Task: estimate the DFT-LDA result for PbBi2Te4 [No. 160].
Answer: E_form -0.2 eV per atom
When PbBi2Te4 (R-3m) is measured, the formation enthalpy is -150 kJ/mol, or -0.222 eV/atom.

Task: estimate the HSE06@PBE result for tetragonal HfO2(100) (film 7.1 angstroms in thickness).
Answer: IP 7.1 eV